[PBEsol+DMFT] orthorhombic TaTiMn₄B₂ (Amm2), +0.8% uniaxial strain parallel to [100]: largest local d moment surviving at long times in the paramagnet = 0.421 Bohr magnetons, max. d-shell μ_inst = 1.965 Bohr magnetons, effective mass enhancement = 1.448